Simulation summary

* interfacial Si occupying Al or Ga lattice sites in the AlAs/GaAs(001) heterostructure, 1.56×10¹⁴ cm⁻²: HSE06 E(Ga site, bulk GaAs) − E(main interface site) 0.00 eV, ΔE vs. main interface site (Ga site, GaAs atomic layer 4) 0.01 eV, energy for Ga-site substitution in the second GaAs atomic layer with respect to the main interfacial site 0.00 eV, E(Al site, bulk AlAs) − E(main interface site) 0.01 eV
* N in place of Ge or Si at the interface of SiO2 on Si0.75Ge0.25(001), 1.66×10¹⁴ per cm²: r2SCAN (remark: another sort of site lies lower; energies inside the oxide are probably several eV too high; a lone dopant may differ; an idealized interface; this method failed its lab check) energy for Si-site substitution in the second Si0.75Ge0.25 atomic layer with respect to the main interfacial site 0.00 eV, total energy with the impurity replacing Si in the first atomic layer of Si0.75Ge0.25 minus that with it at the main interface site 5.67 eV, relative energy of the impurity substituting for O at the interface, referenced to the main interface site -0.67 eV, E(O site, bulk SiO2) − E(main interface site) 0.40 eV, E(Si site, bulk SiO2) − E(main interface site) 11.78 eV
* In in place of Ge at the interface of NiGe(212) on Ge(001), 1.55×10¹⁴ per cm²: r2SCAN (remark: the contact is strongly strained; an idealized interface; this method failed its lab check) energy of the substitutional solute deep inside the Ge region, relative to the primary interface site 0.87 eV, energy at the substitutional site in the seventh Ge atomic layer relative to the main interface site 0.84 eV, energy at the substitutional site in the third Ge atomic layer relative to the main interface site 0.33 eV, substitutional impurity energy in the second atomic plane of germanium, referenced to the principal interface site 0.09 eV, relative energy when substituting for Ge in the first Ge atomic layer (main interface site = 0) 0.02 eV, energy for Ge-site substitution in the second NiGe atomic layer with respect to the main interfacial site 0.10 eV
* substitutional As on the Si site at the NiSi(101)/Si(111) interface, 1.95×10¹⁴ cm⁻²: r2SCAN (remark: a lone dopant may differ; an idealized interface; this method failed its lab check) energy of the substitutional solute deep inside the Si region, relative to the primary interface site 0.99 eV, relative energy ΔE (Si site, Si atomic layer 6, main interface site = 0) 0.94 eV, energy at the substitutional site in the third Si atomic layer relative to the main interface site 0.80 eV, relative energy when substituting for Si in the first Si atomic layer (main interface site = 0) 0.59 eV, total energy with the impurity replacing Si in the first atomic layer of NiSi minus that with it at the main interface site 0.00 eV, E(Si site, bulk NiSi) − E(main interface site) 1.16 eV
* copper interstitial at the interface between In0.5Al0.5As and the In0.5Ga0.5As(001) substrate, 1.44×10¹⁴ cm⁻²: HSE06 energy of the interstitial configuration in the interior of the In0.5Ga0.5As layer, measured from the primary interface site -0.10 eV, relative energy of the interface interstitial (main interface site as zero) -0.04 eV, energy of the interstitial configuration in the interior of the In0.5Al0.5As layer, measured from the primary interface site 0.01 eV
* NiSi2(001)/Si(001) interface with Se substituted for Si, 1.69×10¹⁴ cm⁻²: r2SCAN (remark: a lone dopant may differ; an idealized interface; this method failed its lab check) E(Si site, bulk NiSi2) − E(main interface site) 0.72 eV
* Sn in place of Ge at the interface of GaAs on Ge(110), 1.46×10¹⁴ per cm²: r2SCAN energy of the substitutional solute deep inside the Ge region, relative to the primary interface site 0.10 eV, ΔE vs. main interface site (substitutional, Ge atomic layer 4) 0.09 eV, substitutional impurity energy in the second atomic plane of germanium, referenced to the principal interface site 0.09 eV, relative energy when substituting for Ge in the first Ge atomic layer (main interface site = 0) 0.00 eV
* Cu as an interstitial at the interface of In0.5Al0.5As on InP(001), 1.43×10¹⁴ per cm²: r2SCAN energy of the interstitial configuration in the interior of the InP layer, measured from the primary interface site 0.01 eV, relative energy of the interface interstitial (main interface site as zero) 0.00 eV, energy of the interstitial configuration in the interior of the In0.5Al0.5As layer, measured from the primary interface site 0.03 eV
* interfacial Se occupying As or P lattice sites in the In0.5Ga0.5P/GaAs(001) heterostructure, 1.56×10¹⁴ cm⁻²: HSE06 E(As site, bulk GaAs) − E(main interface site) 0.11 eV, total energy with the impurity replacing As in the first atomic layer of GaAs minus that with it at the main interface site 0.05 eV, energy for P-site substitution in the second In0.5Ga0.5P atomic layer with respect to the main interfacial site 0.00 eV, E(P site, bulk In0.5Ga0.5P) − E(main interface site) -0.01 eV
* C49-TiSi2(010)//Si0.5Ge0.5(001) interface, Ga on Ge/Si site, 1.62×10¹⁴ cm⁻²: HSE06 (remark: a nearly equal site gives another shift; an idealized interface; the same calculation in r2SCAN failed its lab check) E(Si site, bulk Si0.5Ge0.5) − E(main interface site) 0.93 eV, E_rel (replacing Si, Si0.5Ge0.5 atomic layer 3, ref. main interface site) 0.43 eV, total energy with the impurity replacing Si in the first atomic layer of Si0.5Ge0.5 minus that with it at the main interface site 0.02 eV, total energy with the impurity replacing Ge in the first atomic layer of Si0.5Ge0.5 minus that with it at the main interface site 0.00 eV, ΔE(X_Si, bulk C49-TiSi2), referenced to the main interface site 0.39 eV
* substitutional In impurity (Ge or Si site) at the Ge-on-Si(111) interface, 1.95×10¹⁴ cm⁻²: r2SCAN energy of the substitutional solute deep inside the Si region, relative to the primary interface site 0.42 eV, relative energy ΔE (Si site, Si atomic layer 6, main interface site = 0) 0.41 eV, energy at the substitutional site in the third Si atomic layer relative to the main interface site 0.37 eV, substitutional impurity energy in the second atomic plane of silicon, referenced to the principal interface site 0.33 eV, relative energy when substituting for Si in the first Si atomic layer (main interface site = 0) 0.22 eV, relative energy when substituting for Ge in the first Ge atomic layer (main interface site = 0) 0.08 eV
* N substituting for Ge or Si at the Si0.75Ge0.25/Si(001) heterointerface, 1.69×10¹⁴ cm⁻²: HSE06 (remark: another sort of site lies lower; the alloy is an ordered stand-in; a nearly equal site gives another shift) energy of the substitutional solute deep inside the Si region, relative to the primary interface site 0.14 eV, relative energy of the interface interstitial (main interface site as zero) -0.36 eV, energy for Ge-site substitution in the second Si0.75Ge0.25 atomic layer with respect to the main interfacial site 0.04 eV, energy for Si-site substitution in the second Si0.75Ge0.25 atomic layer with respect to the main interfacial site 0.00 eV, E(Ge site, bulk Si0.75Ge0.25) − E(main interface site) 0.02 eV
* substitutional Sb on the Ge site at the NiGe(101)/Ge(111) interface, 1.79×10¹⁴ cm⁻²: r2SCAN (remark: an idealized interface; this method failed its lab check) energy of the substitutional solute deep inside the Ge region, relative to the primary interface site 1.25 eV, relative energy ΔE (Ge site, Ge atomic layer 6, main interface site = 0) 1.11 eV, energy at the substitutional site in the third Ge atomic layer relative to the main interface site 0.88 eV, relative energy when substituting for Ge in the first Ge atomic layer (main interface site = 0) 0.54 eV, total energy with the impurity replacing Ge in the first atomic layer of NiGe minus that with it at the main interface site 0.00 eV, E(Ge site, bulk NiGe) − E(main interface site) 0.56 eV
* B in place of Ge or Si at the interface of Ge on Si(111), 1.95×10¹⁴ per cm²: HSE06 energy of the substitutional solute deep inside the Si region, relative to the primary interface site 0.55 eV, relative energy when substituting for Ge in the first Ge atomic layer (main interface site = 0) 0.00 eV, substitutional impurity energy in the second atomic plane of germanium, referenced to the principal interface site 0.03 eV, energy of the substitutional solute deep inside the Ge region, relative to the primary interface site -0.12 eV
* nitrogen impurity on the Si site at the C49 TiSi2(131)/Si(111) interface, 1.3×10¹⁴ cm⁻²: r2SCAN (remark: another sort of site lies lower; a nearly equal site gives another shift; an idealized interface; this method failed its lab check) energy of the substitutional solute deep inside the Si region, relative to the primary interface site 1.66 eV, relative energy ΔE (Si site, Si atomic layer 6, main interface site = 0) 1.50 eV, energy at the substitutional site in the third Si atomic layer relative to the main interface site 0.81 eV, substitutional impurity energy in the second atomic plane of silicon, referenced to the principal interface site 0.09 eV, relative energy when substituting for Si in the first Si atomic layer (main interface site = 0) 0.20 eV, relative energy of the interface interstitial (main interface site as zero) -0.89 eV
* substitutional In on the Si site at the PtSi(110)/Si(111) interface, 1.3×10¹⁴ cm⁻²: HSE06 (remark: an idealized interface; the same calculation in r2SCAN failed its lab check) energy of the substitutional solute deep inside the Si region, relative to the primary interface site 2.20 eV, energy at the substitutional site in the third Si atomic layer relative to the main interface site 1.79 eV, total energy with the impurity replacing Si in the first atomic layer of PtSi minus that with it at the main interface site 0.00 eV, E(Si site, bulk PtSi) − E(main interface site) 0.92 eV
* Sb in place of Si at the interface of WSi2(110) on Si(111), 1.95×10¹⁴ per cm²: r2SCAN (remark: a nearly equal site gives another shift; the contact is strongly strained; an idealized interface; this method failed its lab check) energy of the substitutional solute deep inside the Si region, relative to the primary interface site 0.63 eV, relative energy ΔE (Si site, Si atomic layer 6, main interface site = 0) 0.57 eV, energy at the substitutional site in the third Si atomic layer relative to the main interface site 0.26 eV, substitutional impurity energy in the second atomic plane of silicon, referenced to the principal interface site 0.00 eV, relative energy when substituting for Si in the first Si atomic layer (main interface site = 0) 0.06 eV, E(Si site, bulk WSi2) − E(main interface site) 2.71 eV
* S substituting for Si at the interface between GaP and the Si(001) substrate, 1.69×10¹⁴ cm⁻²: r2SCAN energy of the substitutional solute deep inside the Si region, relative to the primary interface site 0.25 eV, energy at the substitutional site in the seventh Si atomic layer relative to the main interface site 0.25 eV, energy at the substitutional site in the third Si atomic layer relative to the main interface site 0.38 eV, substitutional impurity energy in the second atomic plane of silicon, referenced to the principal interface site 0.00 eV
* F as an interstitial at the interface of PtSi(110) on Si(111), 1.3×10¹⁴ per cm²: HSE06 (remark: another sort of site lies lower; a nearly equal site gives another shift; an idealized interface; the same calculation in r2SCAN failed its lab check) energy of an interstitial in Si away from the interface, relative to the main interface site 1.68 eV, relative energy of the interface interstitial (main interface site as zero) 0.00 eV, relative energy of the impurity substituting for Pt at the interface, referenced to the main interface site -0.55 eV, energy of the interstitial configuration in the interior of the PtSi layer, measured from the primary interface site 2.97 eV
* Pd in place of Ni at the interface of NiSi(010) on Si(001), 1.69×10¹⁴ per cm²: HSE06 (remark: an idealized interface; the same calculation in r2SCAN failed its lab check) energy for Ni-site substitution in the second NiSi atomic layer with respect to the main interfacial site 0.00 eV, E(Ni site, bulk NiSi) − E(main interface site) 0.39 eV
* Sn in place of Si at the interface of CoSi2(001) on Si(001), sevenfold, 1.69×10¹⁴ per cm²: HSE06 (remark: the contact is strongly strained; a lone dopant may differ; an idealized interface; the same calculation in r2SCAN failed its lab check) energy of the substitutional solute deep inside the Si region, relative to the primary interface site 0.23 eV, energy at the substitutional site in the third Si atomic layer relative to the main interface site 0.15 eV, energy for Si-site substitution in the second CoSi2 atomic layer with respect to the main interfacial site 0.00 eV, E(Si site, bulk CoSi2) − E(main interface site) 1.02 eV
* Ge_Si at the A-type NiSi2/Si(111) interface, 1.95×10¹⁴ cm⁻²: HSE06 (remark: an idealized interface; the same calculation in r2SCAN failed its lab check) energy of the substitutional solute deep inside the Si region, relative to the primary interface site 0.01 eV, energy at the substitutional site in the third Si atomic layer relative to the main interface site 0.01 eV, substitutional impurity energy in the second atomic plane of silicon, referenced to the principal interface site 0.00 eV, E(Si site, bulk NiSi2) − E(main interface site) 0.39 eV
* Bi in place of Si at the interface of MoSi2(110) on Si(111), 1.95×10¹⁴ per cm²: HSE06 (remark: the contact is strongly strained; a lone dopant may differ; an idealized interface; the same calculation in r2SCAN failed its lab check) energy of the substitutional solute deep inside the Si region, relative to the primary interface site 1.08 eV, energy at the substitutional site in the third Si atomic layer relative to the main interface site 0.89 eV, total energy with the impurity replacing Si in the first atomic layer of MoSi2 minus that with it at the main interface site 0.00 eV, E(Si site, bulk MoSi2) − E(main interface site) 3.84 eV
* substitutional Sn on the Si site at the ScSi(010)/Si(001) interface, 1.69×10¹⁴ cm⁻²: r2SCAN (remark: an idealized interface; this method failed its lab check) energy of the substitutional solute deep inside the Si region, relative to the primary interface site 0.04 eV, energy at the substitutional site in the seventh Si atomic layer relative to the main interface site 0.04 eV, energy at the substitutional site in the third Si atomic layer relative to the main interface site 0.04 eV, substitutional impurity energy in the second atomic plane of silicon, referenced to the principal interface site 0.05 eV, relative energy when substituting for Si in the first Si atomic layer (main interface site = 0) 0.00 eV, E_rel (replacing Si, ScSi atomic layer 3, ref. main interface site) 0.17 eV